revPBE run on chalcopyrite LiInS2 (space group I-42d) finished: hole effective mass (harmonic mean over directions) = 0.642 m₀
DFT-PBEsol run on YTaO4 (space group P21/c) finished: hole effective mass (harmonic mean over directions) = 3.346 m₀
DFT (LDA) run on ordered InTe0.5S0.5 (space group P21/m, No. 11) (remark: doubtful: the gap is so narrow that the bands may be inverted) finished: hole effective mass (harmonic mean over directions) = 0.230 m₀
DFT-PBEsol run on Hf3Si3N8 (space group R-3m, No. 166) finished: hole effective mass (harmonic mean over directions) = 0.661 m₀